Within DFT (r2SCAN), C1 Ge2 Sc2 Y2 [I4/mmm] is found to have a 4d-projected local density of states at the Fermi level per eV per yttrium atom of 0.11, a 3d-projected local density of states at the Fermi level per eV per scandium atom of 0.050, a 4s-projected local density of states at the Fermi level per eV per germanium atom of 0.001, a 4p-projected local density of states at the Fermi level per eV per germanium atom of 0.019 and a 2p-projected local density of states at the Fermi level per eV per carbon atom of 0.014.

Co1 Ir6 Pt1 [C2/m] was studied in DFT (r2SCAN), where its 3d-projected local density of states at the Fermi level per eV per cobalt atom equals 1.08, its 5d-projected local density of states at the Fermi level per eV per iridium atom equals 0.87 and its 5d-projected local density of states at the Fermi level per eV per platinum atom equals 0.84.

Within DFT (r2SCAN), Ca3 Ni2 [Cmmm] is found to have a 3d-projected local density of states at the Fermi level per eV per calcium atom of 0.38 and a 3d-projected local density of states at the Fermi level per eV per nickel atom of 0.54.

Within r2SCAN+rVV10, Pd3TiSe4 [P-43m] is found to have a 4d-projected local density of states at the Fermi level per eV per palladium atom of 0.63, a 3d-projected local density of states at the Fermi level per eV per titanium atom of 0.42 and a 4p-projected local density of states at the Fermi level per eV per selenium atom of 0.58.

Ga4 La2 Rh5 [Fmmm] was studied in DFT (r2SCAN), where its 5d-projected local density of states at the Fermi level per eV per lanthanum atom equals 0.44, its 4f-projected local density of states at the Fermi level per eV per lanthanum atom equals 0.053, its 4d-projected local density of states at the Fermi level per eV per rhodium atom equals 0.35, its 4s-projected local density of states at the Fermi level per eV per gallium atom equals 0.044 and its 4p-projected local density of states at the Fermi level per eV per gallium atom equals 0.29.

Li2 Nd2 Si3 [Cmcm] was studied in DFT (r2SCAN), where its 5d-projected local density of states at the Fermi level per eV per neodymium atom equals 0.26 and its 3p-projected local density of states at the Fermi level per eV per silicon atom equals 0.12.

Within DFT (r2SCAN), Al2 Ga5 [C2/c] is found to have a 4s-projected local density of states at the Fermi level per eV per gallium atom of 0.094, a 4p-projected local density of states at the Fermi level per eV per gallium atom of 0.26 and a 3p-projected local density of states at the Fermi level per eV per aluminum atom of 0.21.

Within DFT (r2SCAN), B7 Mn1 Tb3 [Cmcm] is found to have a 5d-projected local density of states at the Fermi level per eV per terbium atom of 0.34, a 3d-projected local density of states at the Fermi level per eV per manganese atom of 0.61 and a 2p-projected local density of states at the Fermi level per eV per boron atom of 0.069.

Ba2 Ca1 Pt4 Sn3 [P-4m2] was studied in DFT (r2SCAN), where its 5d-projected local density of states at the Fermi level per eV per barium atom equals 0.68, its 3d-projected local density of states at the Fermi level per eV per calcium atom equals 0.35, its 5d-projected local density of states at the Fermi level per eV per platinum atom equals 0.32, its 5s-projected local density of states at the Fermi level per eV per tin atom equals 0.045 and its 5p-projected local density of states at the Fermi level per eV per tin atom equals 0.72.

Within DFT (r2SCAN), Ni1 Sc3 Zn1 [Cmcm] is found to have a 3d-projected local density of states at the Fermi level per eV per scandium atom of 0.75, a 3d-projected local density of states at the Fermi level per eV per nickel atom of 0.44 and a 3d-projected local density of states at the Fermi level per eV per zinc atom of 0.015.

Within DFT (r2SCAN), Cd4 Pt2 Sr1 [P4<sub>2</sub>/mnm] is found to have a 4d-projected local density of states at the Fermi level per eV per strontium atom of 0.33, a 5d-projected local density of states at the Fermi level per eV per platinum atom of 0.17 and a 4d-projected local density of states at the Fermi level per eV per cadmium atom of 0.006.

Within DFT (r2SCAN), Ba2La3Si7 [P-62m] is found to have a 5d-projected local density of states at the Fermi level per eV per barium atom of 0.60, a 5d-projected local density of states at the Fermi level per eV per lanthanum atom of 0.77, a 4f-projected local density of states at the Fermi level per eV per lanthanum atom of 0.093 and a 3p-projected local density of states at the Fermi level per eV per silicon atom of 0.21.

Al3 Ca5 Ga2 Sn1 [P-6m2] was studied in DFT (r2SCAN), where its 3d-projected local density of states at the Fermi level per eV per calcium atom equals 0.29, its 4s-projected local density of states at the Fermi level per eV per gallium atom equals 0.031, its 4p-projected local density of states at the Fermi level per eV per gallium atom equals 0.48, its 3p-projected local density of states at the Fermi level per eV per aluminum atom equals 0.26, its 5s-projected local density of states at the Fermi level per eV per tin atom equals 0.014 and its 5p-projected local density of states at the Fermi level per eV per tin atom equals 0.46.

Ag2 In3 Ir1 Y3 [P-62m] was studied in DFT (r2SCAN), where its 4d-projected local density of states at the Fermi level per eV per yttrium atom equals 0.94, its 5d-projected local density of states at the Fermi level per eV per iridium atom equals 0.58, its 4d-projected local density of states at the Fermi level per eV per silver atom equals 0.052, its 5s-projected local density of states at the Fermi level per eV per indium atom equals 0.021 and its 5p-projected local density of states at the Fermi level per eV per indium atom equals 0.67.

Co2 N1 P2 Sr1 [I4/mmm] was studied in DFT (r2SCAN), where its 4d-projected local density of states at the Fermi level per eV per strontium atom equals 0.15, its 3d-projected local density of states at the Fermi level per eV per cobalt atom equals 0.59, its 3p-projected local density of states at the Fermi level per eV per phosphorus atom equals 0.18 and its 2p-projected local density of states at the Fermi level per eV per nitrogen atom equals 0.12.

Within DFT (r2SCAN), Ca1 S4 Sr2 Y1 [P2/m] is found to have a 4d-projected local density of states at the Fermi level per eV per strontium atom of 0.31, a 3d-projected local density of states at the Fermi level per eV per calcium atom of 0.20, a 4d-projected local density of states at the Fermi level per eV per yttrium atom of 0.79 and a 3p-projected local density of states at the Fermi level per eV per sulfur atom of 0.032.

Sc4ON [Imma] was studied in DFT (r2SCAN), where its 3d-projected local density of states at the Fermi level per eV per scandium atom equals 0.91, its 2p-projected local density of states at the Fermi level per eV per oxygen atom equals 0.042 and its 2p-projected local density of states at the Fermi level per eV per nitrogen atom equals 0.061.

Within DFT (r2SCAN), Cu3 Ge4 Ru1 Sr2 [P-4m2] is found to have a 4d-projected local density of states at the Fermi level per eV per strontium atom of 0.36, a 4d-projected local density of states at the Fermi level per eV per ruthenium atom of 1.13, a 3d-projected local density of states at the Fermi level per eV per copper atom of 0.14, a 4s-projected local density of states at the Fermi level per eV per germanium atom of 0.051 and a 4p-projected local density of states at the Fermi level per eV per germanium atom of 0.40.

Ba2Mg5Zn5 [Pmmm] was studied in DFT (r2SCAN), where its 5d-projected local density of states at the Fermi level per eV per barium atom equals 1.25 and its 3d-projected local density of states at the Fermi level per eV per zinc atom equals 0.006.

Within DFT (r2SCAN), As1 Sc6 Sn2 [P-62m] is found to have a 3d-projected local density of states at the Fermi level per eV per scandium atom of 1.08, a 5s-projected local density of states at the Fermi level per eV per tin atom of 0.004, a 5p-projected local density of states at the Fermi level per eV per tin atom of 0.14, a 4s-projected local density of states at the Fermi level per eV per arsenic atom of 0.019 and a 4p-projected local density of states at the Fermi level per eV per arsenic atom of 0.061.

Within DFT (r2SCAN), Al5 Hf1 Sc4 [P4/mmm] is found to have a 3d-projected local density of states at the Fermi level per eV per scandium atom of 0.81, a 5d-projected local density of states at the Fermi level per eV per hafnium atom of 0.90 and a 3p-projected local density of states at the Fermi level per eV per aluminum atom of 0.25.

Within DFT (r2SCAN), Ca4 In1 Ir1 [C2/c] is found to have a 3d-projected local density of states at the Fermi level per eV per calcium atom of 0.25, a 5d-projected local density of states at the Fermi level per eV per iridium atom of 0.16, a 5s-projected local density of states at the Fermi level per eV per indium atom of 0.020 and a 5p-projected local density of states at the Fermi level per eV per indium atom of 0.57.

Within r2SCAN+rVV10, Au1 Nb2 S4 [P3m1] is found to have a 5d-projected local density of states at the Fermi level per eV per gold atom of 0.045, a 4d-projected local density of states at the Fermi level per eV per niobium atom of 0.98 and a 3p-projected local density of states at the Fermi level per eV per sulfur atom of 0.13.

Within r2SCAN+U, In2Cr3O8 [C2/m] is found to have a 5s-projected local density of states at the Fermi level per eV per indium atom of 0.027, a 5p-projected local density of states at the Fermi level per eV per indium atom of 0.034, a 3d-projected local density of states at the Fermi level per eV per chromium atom of 0.71 and a 2p-projected local density of states at the Fermi level per eV per oxygen atom of 0.22.